Computed values

Formula	Symmetry	System	Method	Remark	E_form [eV]
Ti₂PtAl₃	Cmmm, no. 65	neutral Al vacancy (next to 4 Al, 4 Pt and 4 Ti), 36-atom supercell, referenced to the pure elements	r²SCAN	-	2.1
Sc₂C₃N₆	C2/m, no. 12	neutral N vacancy (site 2 of 3), 33-atom supercell, referenced to the pure elements	r2SCAN+rVV10	-	3.1
In₂AlN₂As	Imm2, no. 44	neutral antisite N on the As sublattice, 30-atom supercell, referenced to the pure elements	r2SCAN+SOC	doubtful: it includes the strain energy of another functional's geometry	-0.1
NiCu	P63/mmc	neutral Cu-on-Ni antisite, 36-atom cell, Cu-rich	r2SCAN+rVV10	doubtful: it includes the strain energy of another functional's geometry	-0.2
TiSi₃TaC₅	P3m1, no. 156	neutral Li interstitial, 40-atom supercell, referenced to the pure elements	MACE-MPA-0 (machine-learned potential)	-	0.7
LaPdCd	P31m, no. 157	neutral Cd vacancy, 27-atom supercell, referenced to the pure elements	PET-OMat-S (machine-learned potential)	-	1.4
In3Al2P4Sb	Cm	neutral In vacancy (site 3 of 3), 30-atom cell, from the pure elements	PET-OMat-S+D3(BJ) (machine-learned potential)	-	3.8
Pd2Ag5	P-1	neutral Ag vacancy (next to 8 Ag and 4 Pd), 28-atom cell, Ag-rich	HSE	doubtful: it includes the strain energy of another functional's geometry	1.0
Zr₃W₃N₄	C2, no. 5	neutral antisite Zr on the W sublattice (site 2 of 2), 30-atom supercell, referenced to the pure elements	PET-OMAD-S (machine-learned potential)	-	-2.6
Cr2FeRhN	P4/mmm	neutral Fe vacancy, 30-atom cell, from the pure elements	GGA-PBEsol	doubtful	1.3
Ca₄Au₃Sb	I4/mmm, no. 139	neutral Sb vacancy, 32-atom supercell, referenced to the pure elements	r²SCAN	doubtful	2.2
Ba2Mg4In3Ga	P-4m2	neutral B interstitial, 30-atom cell, from the pure elements	PET-OMAD-S (machine-learned potential)	-	1.5